1. 2H-CuAlO2, uniaxially strained by +0.8% along [11-20]: G0W0+BSE (remark: doubtful: the reference from which the result counts may be unsound) binding energy of the lowest direct exciton 0.574 eV